With PET-OMAD-S+D3(BJ) (machine-learned potential), we obtain for the (110) surface of rock-salt BaTe (space group Fm-3m) (14.7 Å film) a surface energy of 0.72 J m-2.
With optB88-vdW, we obtain for the (100) monoclinic intermetallic Co4Pt2Ni surface (space group C2/m) (8.5 Å film) (remark: doubtful: it includes the strain energy of another functional's geometry) a surface energy of 2.40 J m-2.
With SevenNet-0 (machine-learned potential), we obtain for a (11-20)-oriented surface of hexagonal manganese(II) telluride (MnTe) (space group P63/mmc) (8.1 Å film) a surface energy of 0.43 J m-2.
Calculations on the (100) surface of Li2Sr2CTe (space group Pmn21) (8.2 Å film) with PET-OMat-S (machine-learned potential) yield a surface energy of 0.31 J m-2.
With revPBE+D3(BJ), we obtain for the (0001) hexagonal intermetallic Cu3Sn surface (space group P63/mmc) (8.4 Å film) (remark: doubtful: it includes the strain energy of another functional's geometry) a surface energy of 1.95 J m-2.
Calculations on the (11-20) surface of LiAlPI (space group R3m) (4.2 Å film) with MACE-MPA-0 (machine-learned potential) (remark: doubtful: the cells may differ in a second way, such as a distortion that only some of them made, so their differences needn't come from the stated change) yield a surface energy of -0.31 J m-2.
With PBE, we obtain for the (010) orthorhombic Nb2WCN2 surface (space group Amm2) (5.9 Å film) (remark: doubtful: it includes the strain energy of another functional's geometry) a surface energy of 2.85 J m-2.
Calculations on the (110) CsCl-type cesium hydride surface (space group Pm-3m) (10.9 Å film) with PBEsol (remark: doubtful: it includes the strain energy of another functional's geometry) yield a surface energy of 0.19 J m-2.